Crystal & Functional & Remark & Barrier height from the separately adsorbed reactants [eV] \\
\hline
the reaction RuH2* + H* → RuH* + H2* on Al/Ru-terminated RuAl(110) & RPBE//rev-vdW-DF2 & probably too high; only an estimate, as no saddle converged & 1.23 \\